First-principles data

## monoclinic CaScAg6 intermetallic (space group C2/m, no. 12)
DFT-r2SCAN results
R(450 nm): 52 %
R(550 nm): 57 %
R(633 nm): 59 %
R(650 nm): 60 %

## monoclinic palladium gallium boride (Pd8Ga2B) (space group C2/m, no. 12)
DFT-r2SCAN results
R(450 nm): 54 %
R(550 nm): 58 %
R(633 nm): 59 %
R(650 nm): 59 %

## orthorhombic Ge1 Ni8 Si2 (space group Immm, no. 71)
DFT-r2SCAN results
R(450 nm): 48 %
R(550 nm): 61 %
R(633 nm): 65 %
R(650 nm): 66 %

## orthorhombic Mg5Pt6Zn intermetallic (space group Cmmm, no. 65)
DFT-r2SCAN results
R(450 nm): 57 %
R(550 nm): 60 %
R(633 nm): 64 %
R(650 nm): 64 %

## tetragonal HfZrPt intermetallic (space group P4/mmm, no. 123)
DFT-r2SCAN results
R(450 nm): 56 %
R(550 nm): 61 %
R(633 nm): 61 %
R(650 nm): 60 %

## tetragonal LaY4Mg intermetallic (space group P4/mmm, no. 123)
DFT-r2SCAN results
R(450 nm): 56 %
R(550 nm): 54 %
R(633 nm): 54 %
R(650 nm): 54 %

## YFeIr (space group Imma)
DFT-r2SCAN results
R(450 nm): 55 %
R(550 nm): 53 %
R(633 nm): 54 %
R(650 nm): 54 %

## Ca2TaIr4Ga3 (space group P-4m2)
DFT-r2SCAN results
R(450 nm): 44 %
R(550 nm): 49 %
R(633 nm): 57 %
R(650 nm): 57 %